EV93 predicts that Ca4Mg2Te5S [#12] (remark: doubtful) has an electron band mass of 0.55 mₑ.
rSCAN predicts that Pb3S2BrCl [#8] has an electron band mass of 0.34 mₑ.
MS1 gives LaHTeS [#6] (remark: doubtful) an electron band mass of 2.16 mₑ.
DFT (PBEsol) gives Pt2Cl5F3 [#8] an electron band mass of 0.67 mₑ.
optB88-vdW predicts that ScSb3Se2Te4 [#6] has an electron band mass of 0.23 mₑ.
r2SCAN meta-GGA predicts that IrPTe [#31] has an electron band mass of 0.46 mₑ.
DFT-LDA predicts that CaMgTl2I6 [#6] has an electron band mass of 0.51 mₑ.
DFT-LDA predicts that PbAt2 [#186] has an electron band mass of 0.17 mₑ.
r2SCAN+D3(BJ) predicts that Cs3KRb2Au3I3 [#8] (remark: doubtful) has an electron band mass of 0.56 mₑ.
TM predicts that Ca2LaTaO6 [C2/m] has an electron band mass of 0.75 mₑ.
DFT (PBEsol) predicts that RbAsH2 [#44] has an electron band mass of 0.28 mₑ.
DFT (PBEsol) gives Li3Mg2BiO6 [#12] an electron band mass of 0.54 mₑ.
MS-B86bl predicts that KTlSeS [#46] has an electron band mass of 0.33 mₑ.
DFT-LDA predicts that ScInAl2N4 [#82] has an electron band mass of 0.34 mₑ.
HSE06 hybrid DFT gives BaSr3H4P4 [#44] an electron band mass of 0.59 mₑ.
PBEsol+SOC predicts that ordered ZnSe0.25Te0.75 [#156] (remark: doubtful: the gap is so narrow that the bands may be inverted) has an electron band mass of 0.07 mₑ.
TPSS gives BaCa2Br6 [#162] an electron band mass of 0.36 mₑ.
DFT (PBEsol) predicts that NaLi2F3 [#71] has an electron band mass of 0.67 mₑ.
DFT (PBEsol) predicts that In2Ga5P4As3 [#8] has an electron band mass of 0.05 mₑ.
mTASK predicts that MgPdO3 [#148] has an electron band mass of 2.10 mₑ.
TASK gives Ta2MoO8 [#35] (remark: doubtful) an electron band mass of 2.64 mₑ.
r2SCAN+SOC predicts that NaInSnF6 [P312] has an electron band mass of 0.64 mₑ.
SOGGA gives PbCd5Te3S3 [#1] an electron band mass of 0.17 mₑ.
optB88-vdW predicts that K2MgZnAu2Se4 [#21] has an electron band mass of 0.33 mₑ.